{"compound": "the reaction Ru(EtCp)(dmpd)* + O* → Ru(CH3C(CH2)CHC(CH2)CH2)(EtCp)* + OH* on Ru(10-15)", "system": "dmpd: 2,4-dimethylpentadienyl", "method": "rev-vdW-DF2", "remark": "the barrier may be too low, as DFT didn't follow the whole path; the barrier may be far too high, as the path may not begin at the reactant's lowest pose", "length of the breaking C-H bond in the transition state [Å]": 1.59, "forming H-O bond distance at the TS [Å]": 1.10, "transition-state imaginary-mode wavenumber with immobile slab atoms, sign dropped [1/cm]": 613, "q_Bader(ads) at the TS [e]": -1.57, "ΔZPE‡ (forward) [eV]": -0.26}